Simulation summary

rVV10+U gives rhombohedral Y2BiTe in R-3m a density of states within about 0.2 eV of the Fermi level of 0.466 states/eV per atom and a mean Fermi velocity of 5.852 10⁵ m/s. PBEsol gives tetragonal BaLaAuO4 in I4mm (in the BaLaCuO4 lattice) a density of states within about 0.2 eV of the Fermi level of 0.303 states/eV per atom. PBEsol predicts that tetragonal CuAg2Al in I4/mmm (in the CuAg2In lattice) has a density of states within about 0.2 eV of the Fermi level of 0.328 states/eV per atom and a mean Fermi velocity of 10.58 10⁵ m/s. r²SCAN predicts that tetragonal MoGaSb in I4mm has a density of states within about 0.2 eV of the Fermi level of 0.127 states/eV per atom, a Drude plasma energy (mean over directions) of 1.542 eV, a Drude plasma energy (in the basal plane) of 1.448 eV, a Drude plasma energy (along c) of 1.715 eV, a resistivity times mean free path, ρλ (mean over directions) of 84.20 10⁻¹⁶ Ω m² and a resistivity times mean free path, ρλ (in the basal plane) of 93.32 10⁻¹⁶ Ω m².